Calculated properties

the aqueous equilibrium [Zr(OH)2(H2O)6]²⁺ ⇌ [Zr(OH)3(H2O)3]⁺ + 2 H2O + H⁺; PBE0-D3(BJ)/SMD//B3LYP-D4 with 12 explicit outer waters (remark: the same calculation in ωB97M-V/SMD missed its lab check; the method's mean absolute error on like measurements is 2.2 log units); pK_a at 25 °C -2.4
amorphous organosilica (SiCOH) with a quarter of its siloxane linkages replaced by Si-CH₂-Si (represented by Si₃₂C₁₆O₄₈H₃₂), one CO2 molecule, single-cell bottleneck, ring: 7 Si + 7 O, centre to nearest atom of unperturbed glass: 2.45 Å, shortest contact: O–H 2.58 Å; transition-state theory on r2SCAN+rVV10 (remark: not checked against measurements; the glass is a bond-switching model; may hold only below about 10^4 Pa; uncertain by an order of magnitude or more; a real film may be far more permeable); log10 P at 25 °C for that cell (dilute-gas permeability P in mol/(m·s·Pa)) -17.8
splitting of adsorbed IrCl into iridium and chlorine adatoms on the (111) face of iridium already covered with 9.7 oxygen atoms per square nanometer, in-plane cell area 1.03 nm²; r2SCAN+rVV10//rev-vdW-DF2 (remark: the same calculation in rev-vdW-DF2 missed its lab check on clean surfaces' barriers; the layer rearranges into a higher form than its reference, and a lower one may exist; the barrier may be too high, as the path starts above the reactants' lowest state; the saddle has no imaginary mode on a rigid slab; the search may have missed a lower arrangement of the layer); intrinsic activation energy of the surface step, from the adsorbed reactant 2.08 eV; E_a of the reverse step, with the products adsorbed apart as the reference 1.46 eV
cubic aluminium (Fm-3m), Ru solute–vacancy exchange jump into a neighboring Al site, 2.83 Å hop along (0, 0.5, 0.5) in fractional coordinates; r2SCAN + a wind-force scattering model (remark: this method missed its lab check); electron-wind coefficient K = Z*_wind ρ for current along the jump (negative for a push along the electron flow) -882 μΩ-cm
the gas-phase dissociation SiFBr2I → SiFBr2 + I; CCSD(T)//ωB97X-D3(BJ) (remark: not checked against measurements); ΔE_diss(0 K) 3.08 eV
tetragonal moly disilicide (I4/mmm), C11b structure, uniaxial [100] tension superimposed on a constant hydrostatic tensile stress of 2 GPa, other stress components relaxed, stress and strain relative to the hydrostatic state; r2SCAN (remark: past the first instability in r2SCAN); true stress at 15% tensile strain 38.2 GPa; true stress at 16.6% tensile strain 39.4 GPa; true stress at 17.5% tensile strain 38.9 GPa; true stress at 18.1% tensile strain 38.3 GPa; true stress at 18.8% tensile strain 36.5 GPa; true stress at 20% tensile strain 32.7 GPa
gas-phase reaction Pd(thd)2 → Pd(thd) + thd, thd: 2,2,6,6-tetramethyl-3,5-heptanedionato; r2SCAN-D4//PBE0-D3(BJ) (remark: not checked against measurements); bond dissociation enthalpy (BDE) at 298 K 382.5 kJ mol⁻¹
gaseous Sn(OH)(Me-amd), name: (N,N'-dimethylacetamidinato)(hydroxo)tin; binary-encounter-Bethe (BEB) theory on Hartree-Fock orbitals with an ωB97M-V threshold (remark: not checked against measurements); σ_ion (total, electron impact, 50 eV) 18.1 Å²; σ_ion (total, electron impact, 70 eV) 19.3 Å²; σ_ion (total, electron impact, 100 eV) 18.8 Å²; σ_ion (total, electron impact, 200 eV) 15.0 Å²; σ_ion (total, electron impact, 500 eV) 8.85 Å²; σ_ion (total, electron impact, 1000 eV) 5.38 Å²
indium gallium oxide (amorphous, 3 In per 1 Ga), In atom (bonded to 6 O; 3.92 Å from the defect) at interstitial H (charge -1; as H on metal; nearest metals Ga at 1.5 Å, Ga at 3.0 Å, In at 3.0 Å, Ga at 3.1 Å and Ga at 3.2 Å); LAK on r2SCAN geometries (remark: such values missed their lab check, which had only other elements; a learned potential made the glass; usually not the lowest form at this charge; the sign means little, as η is near 1); ¹¹⁵In C_Q 152 MHz
amorphous TiO₂ with 4.1 OH per 100 Å² of surface, H2O adsorbed on a full inhibitor layer of bis(dimethylamino)dimethylsilane (bound by SiMe2(NMe2)2 + H* → SiC4H12N* + C2H7N; 2.0 per nm²), A = 1.46 nm² per cell; HSE06-D3(BJ)//r2SCAN+rVV10 (remark: r2SCAN+rVV10 missed its lab check on layers' densities and losses; one patch of a glass that a learned potential made); molecular adsorption energy, E(surface + molecule) − E(surface) − E(molecule) -0.66 eV
4H-SiC(0001), with one H on each top Si atom, after adsorbing 3.1 HCl per nm², reaction HCl(g) → HCl(surface, split or whole), surface area of 0.98 nm² per cell; HSE06//r2SCAN+rVV10 (remark: r2SCAN+rVV10 missed its lab check on metals; a rebuilt layer, which a real surface needn't reach; on the hexagonally stacked one of this polytype's two terraces); average reaction energy from zero to this coverage -0.30 eV; mean energy change of the reaction on going from 2.0 nm⁻² to this coverage -0.19 eV
gaseous MoCpF, name: (cyclopentadienyl)fluoromolybdenum; binary-encounter-Bethe (BEB) theory on Hartree-Fock orbitals with an ωB97M-V threshold (remark: not checked against measurements; Hartree-Fock's electronic state may differ from DFT's); electron-impact ionisation rate coefficient for Maxwellian electrons at kT = 2 eV 8.8e-16 m³/s; electron-impact ionisation rate coefficient for Maxwellian electrons at kT = 3 eV 5e-15 m³/s; electron-impact ionisation rate coefficient for Maxwellian electrons at kT = 5 eV 2.6e-14 m³/s; electron-impact ionisation rate coefficient for Maxwellian electrons at kT = 10 eV 1.2e-13 m³/s
nitrogen vacancy near the Si₄O₅N₂/Si(001) interface, a-Si₄O₅N₂ side, 2.1 Å from interface 1, site with 3 Si nearest neighbors; HISS (remark: one site in one model; shallow levels aren't counted; the defect moves or rebonds away from this site; includes a wider rearrangement of the stack); equilibrium charge state at E_F = E_VBM of Si 1 e; stable charge q with the Fermi energy at the bottom of the Si conduction band -1 e
gaseous Ge(SH)2, name: bis(sulfanyl)germanium; ωB97X-D3(BJ); distance from the germanium centre to a ligand sulfur atom 2.219 angstrom; bond angle ∠(S–Ge–S) 94 degrees
alpha-dibismuth tritelluride, C_Te center, site 6c, coordination 3 Bi + 2 Te, d_mean = 3.36 Å; r2SCAN+rVV10 with HSE06 band edges (remark: spin-orbit coupling matters here, and is left out; this method missed its lab check); (2-/-) charge transition level above the VBM 0.42 eV; (2-/-) charge transition level below the CBM 0.42 eV
amorphous indium gallium zinc oxide with an atomic ratio of In:Ga:Zn = 5:1:3, Zn atom (bonded to 4 O; 3.62 Å from the defect) at interstitial H (charge -1; as a hydroxyl; nearest metals Zn at 2.4 Å, Zn at 2.5 Å, In at 2.5 Å, In at 2.9 Å and In at 3.3 Å); LAK on r2SCAN geometries (remark: such values missed their lab check; a learned potential made the glass; it may ionize in a larger cell; metals trap two of the electrons, and in HSE06 such forms are almost never as stable as charge +1; includes a lasting rearrangement of the glass); ⁶⁷Zn quadrupolar coupling constant C_Q 21.5 MHz
gallium zinc oxide (amorphous, 1 Ga per 5 Zn), Zn atom (bonded to 3 O; to 4 O without the defect; 1.70 Å from the defect) at an O vacancy (charge 0; the missing O was bonded to 2 Ga and 1 Zn; nearest metals Ga at 1.4 Å, Ga at 1.6 Å, Zn at 1.7 Å, Zn at 3.3 Å and Zn at 3.4 Å); HSE06 on r2SCAN geometries (remark: such values missed their lab check; a learned potential made the glass); ⁶⁷Zn quadrupolar coupling constant C_Q 21.0 MHz
gas-phase dissociative ionization e⁻ + 1,4-C6H4(NH2)2 → C6H7N2⁺ (SMILES [NH]c1ccc(N)cc1) + H + 2 e⁻, parent molecule: 1,4-diaminobenzene; PBE0-D3(BJ)//ωB97X-D3(BJ); thermodynamic threshold (T = 0 K) 10.27 eV
tetragonal LaCuSb₂ (P4/nmm), relaxed using the r2SCAN functional; r2SCAN + spin-orbit coupling + Boltzmann transport with a constant mean free path (remark: the same calculation in r2SCAN missed its lab check; without dispersion, so weakly bound layers or chains may lie too far apart; the mean Hall coefficient's sign depends on the scattering that is assumed; so anisotropic that a polycrystal's value can lie far from the mean); 295 K ordinary Hall coeff. (low field, B along a, − for electrons, + for holes) 9.85 ×10⁻¹⁰ m³/C; ordinary weak-field Hall coefficient at 295 K with the field along the c axis (negative for electron-like carriers) 4.12 ×10⁻¹⁰ m³/C; direction-averaged initial slope dρ_H/dB of the ordinary Hall resistivity at 295 K (negative if electron-like) 7.94 ×10⁻¹⁰ m³/C
gaseous MoBr5, name: molybdenum pentabromide; r2SCAN-D4//ωB97X-D3(BJ) (remark: not checked against measurements); VIE 8.43 eV; vertical electron affinity (VEA) 3.21 eV; adiabatic EA 3.94 eV; anion vertical electron detachment energy (VEDE) 3.83 eV
gas-phase ion-pair formation e⁻ + SnMe3(NCO) → SnMe2(NCO)⁺ + CH3⁻ + e⁻; ωB97M-V//ωB97X-D3(BJ) (remark: not checked against measurements); thermodynamic threshold (T = 0 K) 9.87 eV
amorphous indium gallium zinc oxide with an atomic ratio of In:Ga:Zn = 1:3:6, O atom (neighbours Zn at 2.09 Å (which has 4 O), Ga at 2.12 Å (4 O), In at 2.16 Å (5 O), Zn at 2.32 Å (5 O); 2.39 Å from the defect) at an O vacancy (charge +1; the missing O was bonded to 2 Ga and 1 Zn; nearest metals Ga at 1.5 Å, Ga at 1.6 Å, Zn at 3.0 Å, Zn at 3.1 Å and Zn at 3.5 Å); LAK on r2SCAN geometries (remark: a learned potential made the glass; this form is never the stable one in HSE06); s-orbital spin population in the atom's PAW sphere 0.011 electrons; atomic p spin population (PAW sphere) 0.084 electrons
amorphous indium gallium zinc oxide with an atomic ratio of In:Ga:Zn = 1:1:2, Zn atom (bonded to 4 O; 2.90 Å from the defect) at an O vacancy holding one H (charge +1; as H on metal; the missing O was bonded to 1 In and 2 Zn; nearest metals Zn at 1.8 Å, In at 2.0 Å, Zn at 2.8 Å, Zn at 2.9 Å and Zn at 3.0 Å); HSE06 on r2SCAN geometries (remark: such values missed their lab check; a learned potential made the glass); ⁶⁷Zn quadrupolar coupling constant C_Q 28.2 MHz
CH₃(ads) on CO-precovered Rh(111) with a CO areal density of 9.9 × 10^14 cm⁻², in-plane cell area 1.01 nm²; rev-vdW-DF2; shortest C–Rh bond length between adsorbate and surface 2.11 angstrom; longest C–H bond in the adsorbed species 1.10 angstrom
wurtzite zinc monoxide (P6₃mc), Pd_Zn center, total spin moment of 2 μB in the 0 charge state and 1 μB in the -1 charge state; HSE06 + one-dimensional multiphonon theory (remark: other routes probably dominate; such values missed their lab check badly, and real capture can be far faster); direct multiphonon hole capture cross-section at room temperature, charge state -1 5.6e-22 cm²; direct multiphonon hole capture cross-section at 150 K, charge state -1 2e-23 cm²; direct multiphonon hole capture cross-section at 450 K, charge state -1 7.1e-21 cm²; direct multiphonon rate coefficient for hole capture at room temperature into the defect with initial charge q = -1 5e-15 cm³/s; thermal activation energy of σ_p near 300 K, hole capture by the defect in charge state -1 0.15 eV
hexagonal cobalt metal (P6₃/mmc), vacancy-trapped hydrogen, ferromagnetic, equilibrium vacancy concentration, p(H₂) = 1 bar, assuming no compound formation; RPBE (remark: not checked against measurements); log₁₀ solubility of H (H/host atomic ratio) at 100 °C -26.6; log₁₀ solubility of H (H/host atomic ratio) at 400 °C -15.8; log₁₀ solubility of H (H/host atomic ratio) at 800 °C -10.8
Y₂Si₂O₇ in the amorphous state, reaction Si-O + H2O → Si-OH + H-O of one molecule with one Si-O bond, single typical site, bond length 1.66 Å, target Si coordination: 4 O, leaving O coordination: 1 Si and 2 Y, angles to the bond at O: 99°, 126°; rev-vdW-DF2 on r2SCAN+rVV10 geometries (remark: the same calculation in r2SCAN+rVV10 missed its lab check on reaction energies; a learned potential made the glass; other bonds change too; the search is unsure in glasses with a metal); product-state energy with the free molecule plus empty glass as the zero of energy (negative = more stable) 0.74 eV
reactant complex for gas-phase oxidative addition of SiH₄ to NiCl₂ to give NiH(SiH₃)Cl₂, triplet electronic state; PW6B95-D3(BJ)//ωB97X-D3(BJ) (remark: not checked against measurements); ΔH_298 with respect to the isolated reactants -25.8 kJ mol⁻¹
Al₂O₃ in the amorphous state, reaction Al-O + H2 → Al-H + H-O of one molecule with one Al-O bond, for cleavage of one 1.72 Å bond selected for a low transition-state energy, where the attacked Al has 4 O neighbors and the departing O has 3 Al neighbors, with angles of 127° and 148° to the bond at that O; PBE0-D3(BJ) on r2SCAN+rVV10 geometries (remark: barely checked against measurements; a learned potential made the glass; other bonds change too; probably about 0.2 eV too low, to judge by coupled cluster on molecules; the search is unsure in glasses with a metal; the attacked bond doesn't fully break; a higher saddle may lie on the way); E_TS − E(lowest state of the molecule beside the bond) 0.67 eV
a-InGaZnO₄ at a low density of 5.53 g/cm³, Zn atom (neighbours O at 2.00, 2.05, 2.12, 2.19 and 2.33 Å; H at 1.67 Å; nearest metal Ga at 2.82 Å; 1.67 Å from the defect) at interstitial H (charge -1; as H on metal; nearest metals Zn at 1.7 Å, Ga at 1.8 Å, Zn at 2.2 Å, Ga at 2.9 Å and Ga at 3.1 Å); r2SCAN ΔSCF (remark: not checked against measurements; a learned potential made the glass; usually not the lowest form at this charge; without the cell's charged background, about 0.2 eV higher per unit of positive charge); Zn 2p core-level binding energy shift relative to the Zn average in the defect-free film -0.50 eV
cubic dysprosium sesquioxide (Ia-3), Moᵢ center; HSE06; shortest Mo–O separation, defect charge +6 1.91 angstrom; shortest Mo–O separation, defect charge +5 1.88 angstrom; shortest Mo–O separation, defect charge +4 2.00 angstrom; shortest Mo–O separation, defect charge +3 2.12 angstrom; shortest Mo–O separation, defect charge +2 2.17 angstrom; shortest Mo–O separation, defect charge +1 2.24 angstrom
the gas-phase dissociative ionization e⁻ + Al(iPr) → Al + iPr⁺ + 2 e⁻; CCSD(T)//ωB97X-D3(BJ) (remark: not checked against measurements); thermodynamic threshold (T = 0 K) 10.00 eV